Computed values

Q: What does r2SCAN give for Ga4PAs3 in Pm?
A: The bulk modulus is 77 GPa.

Task: estimate the SevenNet-l3i5 (machine-learned potential) result for HfAuMg2 in F-43m.
Answer: bulk modulus 91 GPa

Task: estimate the LDA result for Rb2SeI6 in Fm-3m.
Answer: bulk modulus 26 GPa

Q: What does LDA give for PbLa2SnO6 in R3?
A: The bulk modulus is 98 GPa.